C₆I₂F₄ [P2₁/c] was studied in r²SCAN+rVV10, where its calculated least direct gap equals 3.21 eV and its calculated band gap with spin-orbit coupling equals 3.17 eV.
Ag₂SrGeSe₄ [I222] was studied in HSE06, where its calculated least direct gap equals 0.77 eV, its calculated band gap with spin-orbit coupling equals 0.73 eV and its calculated least direct gap with spin-orbit coupling equals 0.77 eV.
Within HSE06, BiAgCaBa [F-43m] is found to have a calculated least direct gap of 0.61 eV, a calculated band gap with spin-orbit coupling of 0.11 eV and a calculated least direct gap with spin-orbit coupling of 0.48 eV.
Within HSE06, BiTiNbO6 [P-31c] is found to have a calculated least direct gap of 3.07 eV, a calculated band gap with spin-orbit coupling of 2.42 eV and a calculated least direct gap with spin-orbit coupling of 2.55 eV.
Within HSE06, C7H5BrN2 [P21/c] is found to have a calculated least direct gap of 4.00 eV and a calculated band gap with spin-orbit coupling of 3.99 eV.
Within HSE06, Pd₃NbMg₂Sb₃ [Cc] is found to have a calculated least direct gap of 0.73 eV, a calculated band gap with spin-orbit coupling of 0.68 eV and a calculated least direct gap with spin-orbit coupling of 0.73 eV.
Within HSE06, CdKAsCl₆ [P312] is found to have a calculated least direct gap of 4.42 eV, a calculated band gap with spin-orbit coupling of 4.29 eV and a calculated least direct gap with spin-orbit coupling of 4.32 eV.
ULa₂O₆ [Immm] was studied in HSE06, where its calculated least direct gap equals 3.35 eV, its calculated band gap with spin-orbit coupling equals 3.09 eV and its calculated least direct gap with spin-orbit coupling equals 3.17 eV.
WBa₃O₆ [Fm-3m] was studied in HSE06, where its calculated least direct gap equals 4.13 eV, its calculated band gap with spin-orbit coupling equals 4.08 eV and its calculated least direct gap with spin-orbit coupling equals 4.12 eV.
arsenopyrite-type RuSbS was studied in GW (G₀W₀@r²SCAN), where its calculated least direct gap equals 1.50 eV, its quasiparticle weight at valence top equals 0.75, its quasiparticle weight at conduction bottom equals 0.73, its calculated band gap with spin-orbit coupling equals 1.32 eV and its calculated least direct gap with spin-orbit coupling equals 1.43 eV.
Within r²SCAN, Pb₆Sb₂O₁₃ [Imm2] is found to have a calculated least direct gap of 1.75 eV and a calculated band gap with spin-orbit coupling of 1.54 eV.
Within HSE06, K3GaO3 [C2/m] is found to have a calculated least direct gap of 4.33 eV and a calculated band gap with spin-orbit coupling of 4.33 eV.